Computed values

Compound	Space group	System	Method	Remark	Result
InGaZnO₄ (IGZO)	P2/m	point defect V_O, Ga and Zn ordered in rows, charge +1, spin 1/2, on the O site with 3 In and 1 Zn at a mean 2.12 Å, about Cs symmetry, nucleus: Zn with 4 O at 1.92 to 2.15 Å, 3.78 Å from the atom with the most spin	DFT-HSE06	this charge is never the stable one	eQV_zz/h (⁶⁷Zn) 32.1 MHz; ηQ 0.00; spin-up minus spin-down electron count in the atom's Voronoi cell 0.093 electrons; local s-channel spin population (PAW-sphere projection) 0.003 electrons; p contribution to the site's PAW-sphere spin magnetisation 0.005 electrons; d-orbital spin population in the atom's PAW sphere 0.007 electrons
α-alumina	R3̄c	point defect Rh_Al, charge +1, spin 1/2, about C1 symmetry, nucleus: O with 3 Al at 1.86 to 2.00 Å and 1 Rh at 1.95 Å, 1.95 Å from the atom with the most spin	DFT-HSE06	-	¹⁷O isotropic hyperfine coupling constant -5.71 MHz; anisotropic part b of the ¹⁷O hyperfine interaction (A∥ = a_iso + 2b) -9.17 MHz; e²qQ/h for ¹⁷O -5.01 MHz; ηQ 0.49; spin-up minus spin-down electron count in the atom's Voronoi cell 0.044 electrons; local s-channel spin population (PAW-sphere projection) 0.001 electrons
hydroxylated anatase TiO₂ (001) facet with 4.7 singly coordinated OH groups per nm²	-	surface Ti atom (bonded to 5 O, and to N of the adsorbate; 1.5 Å below the adsorbate-free surface's top heavy atom; one of 2 alike) beside the adsorbed product of the step O-H* + Zr(NMe2)4 → O-Zr(NMe2)3* + HNMe2, coverage 0.78 per nm²	HSE06 ΔSCF on r2SCAN+rVV10 geometries	its lab check passed, but had no case like this; the real surface's full reconstruction is left out; its calibration, in a metal, may not carry over; the product may have lower forms; less sure, as electrons probably drifted into a level that the hole pulls down; less sure for a transition metal in a compound	EB(Ti 2p3/2) (adsorbate-free surface E_vac = 0, calibrated to one experimental line) 463.41 eV
monoclinic hafnium oxide	-	Mg_Hf-Cuᵢ associate, charge 0, spin 1/2, about C1 symmetry, nucleus: Hf with 7 O at 2.00 to 2.28 Å, 3.77 Å from the atom with the most spin	DD-PBE0 on HSE06 geometries	hardly checked against measurements for such a metal; the isotropic part lacks core polarization	isotropic hyperfine coupling constant of ¹⁷⁷Hf 4.15 MHz; ¹⁷⁷Hf dipolar HFC A_dip (A∥ = A_iso + 2A_dip) 0.80 MHz
a-Ga-Zn-O (cation ratio Ga:Zn = 2:1)	-	O atom (bonded to 3 Ga at 1.87 to 1.92 Å), defect-free, quenched sample 6	LAK on r2SCAN geometries	such values missed their lab check; a learned potential made the glass	oxygen-17 quadrupolar coupling C_Q 6.26 MHz
amorphous oxide with a metal composition of In:Ga:Zn = 2:3:1	-	O atom (neighbours Zn at 1.98 Å (which has 4 O), In at 2.11 Å (5 O), In at 2.11 Å (6 O)), defect-free, quenched sample 8, 1 eV broadening, energy scale calibrated to ZnO's measured peak	r2SCAN with half a core hole	such values missed their lab check; a learned potential made the glass	onset energy of the oxygen K-edge NEXAFS spectrum at the 0.25 Mb level 531.05 eV; O K-edge XAS centroid (528–548 eV) 538.27 eV; O K-edge XANES peak energy (peak 1 of 5) 532.5 eV; O K-edge absorption peak energy (2nd of 5 peaks) 535.8 eV; O K-edge absorption peak energy (3rd of 5 peaks) 537.5 eV; O K-edge XANES peak energy (peak 4 of 5) 540.1 eV
clean (100) surface of copper	-	N atom (in C6H18N3Sn; bonded to 2 C and Sn; one of 2 alike) of reacted Sn(NMe2)4 (split into C6H18N3Sn (on Cu) and C2H6N (on Cu)), coverage 0.99 per nm²	RPBE ΔSCF on r2SCAN+rVV10 geometries	its lab check passed, but had no case like this; other products may be lower	N 1s core-level binding energy (CLBE, Fermi-level reference, aligned to one measured peak) 397.58 eV
alpha-bismuth selenide	-	point defect Ge_Se, on the 6c site with 3 Bi neighbours at a mean 2.85 Å	r2SCAN+rVV10	this charge state isn't settled	m_loc(Ge), q = +3, PAW-sphere projection 0.05 μ_B; m_loc(Ge), q = -1, PAW-sphere projection 0.18 μ_B
gas-phase protolysis Pt(MeCp)(CH3)2(NH2) + NH3 → Pt(MeCp)(CH3)(NH2)2 + CH4	-	-	ωB97X-D3(BJ)	-	r(Pt–C) of the reacting bond in the first reactant 2.05 Å; first-reactant Mayer bond order for the Pt–C bond that undergoes reaction 0.94; q_Hirshfeld(Pt) in the first reactant 0.52 e; d(H–N) of the reacting bond in the second reactant 1.01 Å; Mayer bond order (MBO) of the reactive H–N bond in the second reactant 1.00
F-covered bixbyite In₂O₃(111) with 3.4 F atoms per nm²	-	ligand transfer F* + SnCl4 → Cl* + SnFCl3, which hands Cl to a top In atom (originally bonded to 3 O and 3 F), 1.78 nm² cell	ωB97M-V//r2SCAN+rVV10	not checked against measurements	energy of reaction between the separated reactants and the separated products -0.07 eV; energy of the adsorbed product state with respect to the separated reactants -1.41 eV; E_des of the gaseous product 1.34 eV
monoclinic gallium oxide	-	Be_Ga-F_O associate, charge 0, on the Ga site with 4 O at 1.84 to 1.87 Å and the O site with 3 Ga at 1.84 to 1.94 Å, atom: F with 2 Ga at 2.02 Å, 1 Be at 2.31 Å and 1 O at 2.59 Å, part of the defect	HSE06 ΔSCF on r2SCAN geometries	such values missed their lab check, which had only other elements	F 1s core-level binding energy shift relative to substitutional F on the O site in charge state +1 -1.38 eV
gaseous SbF	-	name: antimony monofluoride	binary-encounter-Bethe (BEB) theory on G0W0 levels//ωB97X-D3(BJ)	this method missed its lab check	total electron ionization (EI) cross-section maximum 5.62 Å²
a-In-Ga-O (cation ratio In:Ga = 3:1)	-	O atom (bonded to 3 In and 1 Ga; 3.43 Å from the defect) at an O vacancy holding two H (charge 0; as two H on metals; the missing O was bonded to 3 In and 1 Ga; nearest metals Ga at 2.1 Å, In at 2.2 Å, In at 2.2 Å, In at 2.3 Å and In at 3.6 Å)	DFT-r2SCAN	such values missed their lab check; a learned potential made the glass	oxygen-17 quadrupolar coupling C_Q -2.35 MHz; asymmetry parameter η of the electric field gradient tensor 0.82
wurtzite AlN	P63mc	Be on Al's site next to Ti on Al's site, charge +1, spin 1/2, about Cs symmetry, nucleus: Al with 4 N at 1.87 to 1.89 Å, 1.89 Å from the atom with the most spin	DFT-HSE06	the isotropic part lacks core polarization	²⁷Al principal hyperfine constant Aii (smallest in magnitude) -25.4 MHz; intermediate-magnitude principal value of the ²⁷Al hyperfine tensor -28.4 MHz; aluminum-27 A-tensor principal value with the largest magnitude -29.2 MHz
HfSiO₄ (amorphous)	-	reaction Si-O + HCl → Si-Cl + H-O of one molecule with one Si-O bond, at one 1.65 Å bond picked as typical, with the attacked Si bonded to 4 O, and the leaving O to 1 Si and 2 Hf at angles of 125° and 137° to the bond	rev-vdW-DF2 on r2SCAN+rVV10 geometries	not checked against measurements; a learned potential made the glass; the search is unsure in glasses with a metal	initial-state energy (molecule next to the bond) referenced to the free gas and the bare glass 1.16 eV
OH⁻-mediated Ta–O bond scission in the Ta₂O₅ model cluster TaO(OH)₂-OTaO(OH)₂ in water	-	6 further explicit waters, etchant at 1 mol/L, hydrolysis	r2SCAN-D4/SMD//B3LYP-D4	this method missed its lab check; includes the metal's uptake of water; the metal may hold too few waters; forms with a further bridge, which can be much lower, were left out	free energy of the pre-reaction complex with respect to the isolated reactants at 25 °C -149.7 kJ mol⁻¹; Gibbs energy of the activated complex for tantalum–oxygen bond rupture minus that of the isolated reactants at 25 °C -90.7 kJ mol⁻¹; free energy of the product complex with respect to the isolated reactants at 25 °C -117.0 kJ mol⁻¹
diamond cubic silicon	Fd3̄m	Ge_Si-Cuᵢ associate, net spin 0 μB at charge +1 and 1 μB at charge 0	DFT-HSE06	depends on the cell's size; such values missed their lab check	reorganisation energy λ for q = +1, starting at the q = 0 equilibrium geometry 0.01 eV; HR factor, q = +1, starting at the q = 0 geometry 0.23; accepting-mode phonon energy ħΩ for charge state +1, along the +1/0 configuration coordinate 35 meV; reorganisation energy λ for q = 0, starting at the q = +1 equilibrium geometry 0.01 eV; HR factor, q = 0, starting at the q = +1 geometry 0.23; accepting-mode phonon energy ħΩ for charge state 0, along the +1/0 configuration coordinate 34 meV
the reaction Si3H8* → SiH3SiHSiH3* + H* on Si-terminated NiSi2(111) precovered with 15.6 Ni per nm²	-	1.15 nm² cell	r2SCAN+rVV10//rev-vdW-DF2	the same calculation in rev-vdW-DF2 missed its lab check on clean surfaces' barriers; the surface itself rearranges; an adsorbate has partly split; an adsorbed state may be short-lived; the barrier may be far too high, as the path may not begin at the reactant's lowest pose	reverse activation barrier from the separately adsorbed products 0.46 eV
the reaction H2O* + Cl* → HCl* + OH* on Si-terminated HfSi(210) (axes b < c < a)	-	-	optB88-vdW//rev-vdW-DF2	the same calculation in rev-vdW-DF2 missed its lab check; freeing the products takes more than this barrier; no saddle was found on the path; a reactant or product has no intact minimum	peak energy of the proposed reaction pathway with respect to the separately adsorbed reactants 1.14 eV
Ir atom dissolved interstitially in amorphous MgAl₂O₄	-	charge +3, mean over cells' lowest sites	DFT-r2SCAN	a learned potential made the glass	QTAIM charge of Ir 1.30 e; net magnetic moment (spin) 0.0 μ_B
magnesium aluminate spinel	Fd3̄m	point defect Ag_Mg	DFT-HSE06	-	r_min(Ag–O), charge state q = -1 2.12 Å; displacement of Ag from the lattice site in charge state -1 0.00 Å
oxygen-vacancy–hydrogen complex near the interface of an amorphous La₂O₃ film on amorphous SiO₂	-	6.1 Å into the amorphous La2O3 from interface 1	DFT-HSE06	one site in one model	integrated spin density in charge state +1 0.00 μ_B; H–La bond length, the shortest bond of the H atom, in charge state +1 2.536 Å; IAO charge of the H atom, charge state +1 -0.37 e
C-type dysprosium oxide	-	point defect Sc_Dy, on the 8a site with 6 O neighbours at a mean 2.28 Å	r2SCAN with HSE06 band edges	a further charge may be stable	sole stable charge state 0.00 e
wurtzite Zn₀.₆₇Mg₀.₃₃O containing 16.7 at.% strontium relative to total cations	-	stress-free, one quasi-random Zn24Mg16Sr8O48 cell, single domain	r2SCAN+rVV10	-	frozen-ion piezoelectric constant e33 -0.41 C/m2; internal-strain contribution to the piezoelectric constant e33 1.85 C/m2; elastic constant C33 without internal-strain relaxation 251 GPa
wurtzite zinc oxide	-	point defect Sb_Zn, net spin 0 μB at charge +3 and 1 μB at charge +2, in a metastable form at charge +2	HISS	one charge is never the lowest (negative U); such values missed their lab check	reorganisation energy λ for q = +3, starting at the q = +2 equilibrium geometry 1.27 eV; HR factor, q = +3, starting at the q = +2 geometry 21; accepting-mode phonon energy ħΩ for charge state +3, along the +3/+2 configuration coordinate 58 meV; accepting-mode phonon energy ħΩ for charge state +2, along the +3/+2 configuration coordinate 43 meV; emission bandwidth at 0 K for hole capture by a center of charge +2 0.64 eV
Al₃Sc (scandium trialuminide)	Pm3̄m	L12 structure, under a constant hydrostatic tension of 2 GPa, in tension along [111], other stresses relaxed, stress and strain counted from the hydrostatic state	RPBE	-	true stress at 30% tensile strain 11.3 GPa; true stress at 32.5% tensile strain 11.1 GPa
SrTiO₃ (amorphous)	-	reaction Ti-O + H2 → Ti-H + H-O of one molecule with one Ti-O bond, lowest found in a search over such bonds	r2SCAN+rVV10	this method missed its lab check on reaction energies; a learned potential made the glass; the search is unsure in glasses with a metal; reducing the cations instead may be far more favourable; the attacked bond doesn't fully break	ΔrE relative to the infinitely separated molecule and glass, negative if exoergic 0.09 eV
polar orthorhombic (Pca21) HfO₂ with La on 12.5% of the cation sites and compensating vacancies on 3.12% of the O sites	-	(001) film at +2% biaxial strain, one quasi-random Hf28La4O62 cell	DFT-r2SCAN	not checked against measurements; the polar phase is strongly distorted	computed electronic band gap (counting any defect levels) 4.3 eV
α-cristobalite SiO2(101) with 4.9 single silanols per nm²	-	band of the Si-O stretch of OH bonded to Si (mixed with the motion of the slab's own bonds; 5 modes per cell) at the reacting site after the step O-SiMe3* + Si2Cl6 → O-Si(SiCl3)Cl2* + SiMe3Cl (earlier: SiMe3(NMe2) binds at O-H and loses NMe2 as HNMe2; SiCl3 = trichlorosilyl), 1.6 nm² cell	DFT-PBEsol	such values missed their lab check in r2SCAN+rVV10; the product may have lower forms	intensity-weighted average harmonic wavenumber 948 1/cm
CuAl2	I4/mcm	free-standing 1.12 nm thick (101) film, 18 atomic layers, both faces Al-terminated and cut 0.34 Å above the next Cu layer, with 4.3 N atoms/nm² adsorbed in an ordered layer on the top face	PBEsol on rescaled r2SCAN geometries	this method missed its lab check on elements' work functions; partly reconstructed from the ideal cut	WF (avg. of top and bottom faces) 4.43 eV
Ni atom dissolved interstitially in amorphous LaAlO₃	-	mean over cells' lowest sites	r2SCAN+rVV10 on r2SCAN geometries	not checked against measurements; a learned potential made the glass; charge or spin leaves the guest in some cells	ε(−1/0) − Ev 3.87 eV
Si-H/NH-terminated β-Si₃N₄(0001) at 6.0 and 6.0 nm⁻² respectively	-	etch step (*N)2(*NH)SiH + HF(g) + NH3(g) → (*N)2SiHF···*NH2 + NH3(g) (HF adding across the Si-N back bond (to *NH), with NH3 as the proton's relay), 1.50 nm² cell	HSE06-D3(BJ)//r2SCAN+rVV10	-	computed band gap of the thin slab before the reaction step, including surface states 4.92 eV; E_HOMO (slab, before reaction, vs. vacuum) -5.74 eV; lowest unoccupied orbital energy of the initial slab on the absolute vacuum scale -0.82 eV; computed thin-slab band gap including surface states at the transition state 4.89 eV; computed electronic gap of the thin product slab (surface states included, no gas-phase products present) 4.98 eV; slab HOMO energy vs. vacuum after reaction, with any gas-phase product removed -6.05 eV